* tetragonal SrPdF₄ [I4/mcm, tetragonal], lead on the strontium site (Pb_Sr), 1 out of 4: r2SCAN lattice parameter a 5.844 angstrom, unit-cell parameter c 10.71 angstrom, average bond length at the dopant site (8 nearest neighbors) 2.539 angstrom, volumetric strain based on volume per atom 0.875 %
* In2Al5Sb7 [I-4m2], neutral In vacancy, 28-atom cell, from the pure elements: HSE06 (remark: doubtful: it includes the strain energy of another functional's geometry) defect formation enthalpy ΔHf 3.28 eV
* monoclinic Ag₄Cu₃ [C2/m, monoclinic], (100) surface plane, 9.4 Å thick layer: LDA electron work function 4.82 eV
* hexagonal MgNiP [P6₃/mmc, hexagonal], arsenic on the phosphorus site (As_P), 1 out of 8: MN15-L electronic DOS in a window of about ±0.4 eV centered on the Fermi energy 0.472 states/eV per atom
* tetragonal ordered AlAs₀.₂₅Sb₀.₇₅ [I4̄2m, tetragonal], neutral arsenic vacancy (V_As), 32-atom host supercell: optB86b-vdW (remark: doubtful) total spin magnetic moment of the cell 0.330 μ_B, maximum atom-resolved spin moment 0.023 μ_B
* monoclinic Ni₃In₄ [C2/m, monoclinic]: vdW-DF3-opt2 computed electronic band gap 0.00 eV
* trigonal CoPdNi₄ [P3m1, trigonal], (112̄0) surface plane, 5.1 Å thick layer: HSEsol (remark: doubtful: the run may have ended in a false, metastable or unconverged electronic or spin state) electronic DOS in a window of about ±0.2 eV centered on the Fermi energy 0.226 states/eV per atom, electron spin polarization in an energy window around EF -3.66 %, maximum atom-resolved spin moment 2.271 μ_B
* cubic Fe₃Sn [Fm3̄m, cubic]: PBEsol lattice parameter a 5.928 angstrom
* cubic MgTm [Pm3̄m, cubic]: HSE06 electronic DOS in a window of about ±0.2 eV centered on the Fermi energy 2.716 states/eV per atom, electron spin polarization in an energy window around EF -75.48 %, maximum atom-resolved spin moment 1.537 μ_B
* triclinic Al₃GaSe₂S₂Te₂ [P1, triclinic]: PBEsol me* 0.35 m_0
* SrAg7Zn5 [C2], Ga substituting for Zn (next to 6 Ag and 4 Zn), 1 in 10: r2SCAN ΔE_sub -0.04 eV
* orthorhombic Pt₆Ni₅Si [Cmmm, orthorhombic]: PBEsol (remark: without LO-TO splitting) top zone-centre optical mode 301 cm⁻¹